Simulation summary

## NbVRu2 (space group P4/mmm, tetragonal), (110) surface plane, 8.2 Å film
r2SCAN+rVV10 results
electron work function: 4.8 eV

## MnSb2 (space group Pa-3, cubic)
GGA-PBEsol results
bulk modulus K: 70 GPa